Computed values

trigonal cobalt uranium oxide (Co2UO6) (space group P-31m) by HSE06 hybrid DFT -> mean atomic volume 10 Å3/atom